Calculated properties

Q: What does LDA give for Sn8Sb4Br3Cl in R-3m?
A: The energy relative to the composition-weighted average of Sn₂SbCl and Sn₂SbBr in their R3̄m forms is 2.658 meV atom⁻¹.